Simulation summary

amorphous Zn–Ge–Si–Ga–O (22.2 at.% Zn, 12.3 at.% Ge, 4.1 at.% Si, 2.5 at.% Ga and 58.8 at.% O) was studied in r²SCAN (remark: a learned potential made the glass), where its εs equals 10.7.
Within r²SCAN, amorphous SiTe (atomic ratio Si:Te = 17:83) (remark: a learned potential made the glass) is found to have an εs of 22.1.
amorphous SiBN:H (30 at.% Si, 15 at.% B, 40 at.% N and 15 at.% H, 2.541 g/cc) was studied in r²SCAN (remark: a learned potential made the glass), where its εs equals 8.09.
Within r²SCAN, amorphous Sb40Se50Te10 (remark: a learned potential made the glass) is found to have an εs of 33.9.
amorphous Si–O–N (34.9 at.% Si, 56 at.% O and 9.1 at.% N) was studied in r²SCAN (remark: a learned potential made the glass), where its εs equals 4.43.
amorphous Si–Y–O–N (36.5 at.% Si, 2.3 at.% Y, 30.6 at.% O and 30.6 at.% N) was studied in r²SCAN (remark: a learned potential made the glass), where its εs equals 7.11.
amorphous As2TeSe was studied in r²SCAN (remark: a learned potential made the glass), where its εs equals 15.0.
Within r²SCAN, amorphous Ti55Ba45 oxide (remark: a learned potential made the glass) is found to have an εs of 14.9.
amorphous GeSiTeSe (atomic ratio Ge:Si:Te:Se = 29:20:27:24) was studied in r²SCAN (remark: a learned potential made the glass), where its εs equals 15.8.
amorphous B–Zn–Al–O (20.3 at.% B, 11.4 at.% Zn, 10.6 at.% Al and 57.7 at.% O) was studied in r²SCAN (remark: a learned potential made the glass), where its εs equals 6.82.
Within r²SCAN, amorphous Sn–Ge–W–O (15.6 at.% Sn, 9.4 at.% Ge, 6.2 at.% W and 68.8 at.% O) (remark: a learned potential made the glass) is found to have an εs of 10.4.
Within r²SCAN, amorphous Si–Al–O–N (26.2 at.% Si, 15.4 at.% Al, 24.6 at.% O and 33.9 at.% N) (remark: a learned potential made the glass) is found to have an εs of 8.37.
amorphous Zn–W–In–O (27.6 at.% Zn, 8.1 at.% W, 4.9 at.% In and 59.3 at.% O) was studied in r²SCAN (remark: a learned potential made the glass), where its εs equals 13.5.
Within r²SCAN, amorphous Si–Al–O–N (20.5 at.% Si, 19 at.% Al, 42.3 at.% O and 18.1 at.% N) (remark: a learned potential made the glass) is found to have an εs of 7.36.
Within r²SCAN, amorphous Si–Mg–O–N (32 at.% Si, 5.2 at.% Mg, 50.3 at.% O and 12.6 at.% N) (remark: a learned potential made the glass) is found to have an εs of 5.48.
Within r²SCAN, amorphous Al–Zr–Si–O (29 at.% Al, 6.9 at.% Zr, 2.3 at.% Si and 61.8 at.% O) (remark: a learned potential made the glass) is found to have an εs of 10.6.
Within r²SCAN, amorphous Zn–Hf–In–O (34.2 at.% Zn, 6.4 at.% Hf, 5 at.% In and 54.4 at.% O) (remark: a learned potential made the glass) is found to have an εs of 15.0.
Within r²SCAN, amorphous Si–B–Al–O–N (27.8 at.% Si, 7.9 at.% B, 5.8 at.% Al, 23.4 at.% O and 35.1 at.% N) (remark: a learned potential made the glass) is found to have an εs of 6.46.
Within r²SCAN, amorphous Ge14Se50Te36 (remark: a learned potential made the glass) is found to have an εs of 12.2.
Within r²SCAN, amorphous La–Ba–O (29.8 at.% La, 12.8 at.% Ba and 57.4 at.% O) (remark: a learned potential made the glass) is found to have an εs of 22.2.
amorphous Hf–Ta–O (21.9 at.% Hf, 9.8 at.% Ta and 68.3 at.% O) was studied in r²SCAN (remark: a learned potential made the glass), where its εs equals 19.5.
amorphous Si92Al8 oxynitride with 25% N was studied in r²SCAN (remark: a learned potential made the glass), where its εs equals 5.09.
amorphous GeSiTeSe (atomic ratio Ge:Si:Te:Se = 29:21:42:8) was studied in r²SCAN (remark: a learned potential made the glass), where its εs equals 16.2.
amorphous Hf–Lu–Zr–O (24.4 at.% Hf, 6.2 at.% Lu, 3.8 at.% Zr and 65.6 at.% O) was studied in r²SCAN (remark: a learned potential made the glass), where its εs equals 19.5.